First-principles data

Formula, Space group, System, Method, Formation energy [eV]
Cd2AlTaO6, P2_1/c, "neutral O monovacancy, O-rich conditions", DFT (r2SCAN), 5.22